Simulation summary

Crystal & System & Functional & Remark & E$_{f}$ at the most stable site (q = +2) [eV] & E$_{f}$ at the most stable site (q = 0) [eV] \\
\hline
low-density amorphous InGaZnO$_{4}$ (5.53 g/cm³) with an O vacancy & N = 168 atoms, sample 3, E$_{F}$ − E$_{CBM}$ = 0, with respect to ½O$_{2}$ & DFT-HSE06 & a learned potential made the glass; not checked against measurements & 2.49 & 2.57 \\